First-principles data

the aqueous oxidation of the Si-H bond of Si(SiH3)3-H (a cluster model of silicon) by H2O2 with H3O⁺, 3 further explicit waters, etchant at 1 mol/L, its parts already together, one-step oxidation by ωB97M-V/SMD//B3LYP-D4 (remark: this method missed its lab check; probably too high, as this functional overestimates saddles with a long O-O bond) -> Gibbs energy of the transition state relative to the separated reactants (Si-O forms, H-O forms, Si-H breaks, O-O breaks and 2 H transfers, 25 °C) 141.4 kJ/mol
AlRh (Pm-3m, #221), shear displacement by [001] across the (110) plane, under 2% tensile biaxial strain in the plane by RPBE on r²SCAN geometries (remark: not checked against measurements) -> unstable stacking fault energy (relaxed only along the normal) 1286 mJ/m²
Si(110), with one H on each top Si atom, reaction Si-H* + BCl3 → Si-Cl* + BHCl2, 1.25 nm² cell by HSE06-D3(BJ)//r²SCAN+rVV10 (remark: not checked against measurements) -> reaction energy (from the separated reactants to the adsorbed products) -0.52 eV, reaction energy (from the separated reactants to the separated products) -0.26 eV, desorption energy of the gaseous product 0.26 eV
ion-pair production in the gas phase (e + HfF(OH)3 → Hf(OH)3⁺ + F⁻ + e) by CCSD(T)//ωB97X-D3(BJ) (remark: not checked against measurements) -> thermochemical threshold energy at 0 K 10.04 eV
bare monoclinic HfO2(-111) substrate, ordered monolayer of the sulfonic acid C18H38O3S (R-SO3H → RSO3* + H*, R = octadecyl, H* on a surface anion), 4.58 molecules per nm², 2 per cell by rev-vdW-DF2 (remark: this kind of calculation missed its lab check; such changes were mostly too negative) -> change in work function on coating (the step in the vacuum level, with no band bending) -0.70 eV
(110) face of bare molybdenum, ordered monolayer of the alcohol C18H38O (R-OH → RO* + ½ H2, R = octadecyl), 4.09 molecules per nm², 2 per cell by rev-vdW-DF2 (remark: not checked against measurements) -> reaction energy per molecule (from the uncoated surface and the gas, negative if favourable) -3.15 eV, reaction energy per area (from the uncoated surface and the gas, negative if favourable) -12.9 eV/nm², work function of the uncoated surface 4.85 eV
an isolated pair of neutral Mg and Tl atoms, lowest electronic state found, relative to the separate atoms by scalar-relativistic ωB97M-V (remark: not checked against measurements) -> interaction energy (0.6 Å apart) 815.1 eV, interaction energy (0.7 Å apart) 487.6 eV, interaction energy (0.8 Å apart) 307.4 eV
Al–ligand bond breaking on Al-terminated Al3Ti(110) (Al(N(CH3)2)(CH3)* → Al(N(CH3)2)* + CH3*) by rev-vdW-DF2 -> Al-C distance in the transition state (breaking bond) 3.97 Å, magnitude of the transition state's imaginary frequency (rigid slab) 172 cm-1, net Bader charge on the adsorbate in the transition state -1.44 e, zero-point correction to the forward barrier -0.05 eV
cubic diamond (C), In_C defect, charge +1, 2 unpaired electrons, no free-carrier scattering by PBEsol (partly with r²SCAN force constants) + T-matrix and Boltzmann transport (remark: the same calculation in r2SCAN missed its lab check on dopants that give free carriers; leaves out scattering by the defect's spin or reorientation; rough, as its spin state depends on the k-points) -> threshold defect concentration (lowering the lattice thermal conductivity at 300 K by 10%) 7.2e+17 cm⁻³, threshold defect concentration (lowering the lattice thermal conductivity at 300 K by 50%) 1.1e+19 cm⁻³
alpha-quartz SiO2, O_i–Zr_Si center, charge +2, spin 1, about C1 symmetry, nucleus: Zr with 5 O at 1.89 to 2.36 Å, part of the defect, 3.45 Å from the atom with the most spin by HSE06 (remark: the isotropic part lacks core polarization) -> axial ⁹¹Zr hyperfine coupling b (A∥ = a + 2b) -0.12 MHz
amorphous Ga-Zn mixed oxide with a molar Ga-to-Zn ratio of 2:1, Ga atom (bonded to 4 O and 1 H; to 5 O without the defect; 1.79 Å from the defect) at an O vacancy holding one H (charge +1; as H on metal; the missing O was bonded to 3 Ga; nearest metals Ga at 1.8 Å, Ga at 2.0 Å, Ga at 2.3 Å, Zn at 3.2 Å and Ga at 3.3 Å) by HSE06 on r²SCAN geometries (remark: such values missed their lab check; a learned potential made the glass) -> quadrupole coupling C_Q of ⁷¹Ga 19.0 MHz
beta-Si3N4, Ag_i defect, net spin 0 μB at charge +1 and 1 μB at charge 0 by HSE06 (remark: such energies were too low in their lab check) -> vertical emission energy if radiative (electron capture at charge +1) 0.46 eV, vertical photoionization energy (electron release from charge 0) 2.14 eV, vertical emission energy if radiative (hole capture at charge 0) 3.62 eV, vertical photoionization energy (hole release from charge +1) 5.31 eV